First-principles data

According to PBEsol, BeHg$_2$STe$_2$ (space group No. 44) has a lowest ω$_{opt}$(Γ) (< 0 if imaginary) of 12.43 cm-1.

According to PET-OMat-S (machine-learned potential), Cd$_3$Y (space group No. 225) has a lowest ω$_{opt}$(Γ) (< 0 if imaginary) of 92.05 cm-1.

According to rigid-ion Morse (force field), ordered Zr$_{0.8}$Ti$_{0.2}$O$_2$ (space group No. 166) has a lowest ω$_{opt}$(Γ) (< 0 if imaginary) of -83.78 cm-1.

At the MACE-MPA-0 (machine-learned potential) level, HfVN2 (space group P4/mmm) shows a lowest ω$_{opt}$(Γ) (< 0 if imaginary) of 85.67 cm-1.

At the LDA level, Ge$_2$Al$_2$Te$_5$ (space group No. 164) shows a lowest ω$_{opt}$(Γ) (< 0 if imaginary) of -46.18 cm-1.

At the PBEsol level, alpha-Ta$_2$C (+1% biaxial strain in the (0001) plane) shows a lowest ω$_{opt}$(Γ) (< 0 if imaginary) of 126.6 cm-1.

At the PET-OMAD-S (machine-learned potential) level, CdHg5S3Te3 (space group P3m1) shows a lowest ω$_{opt}$(Γ) (< 0 if imaginary) of 14.49 cm-1.

According to MACE-MPA-0 (machine-learned potential), NiFe$_3$B$_4$ (space group No. 8) has a lowest ω$_{opt}$(Γ) (< 0 if imaginary) of 133.4 cm-1.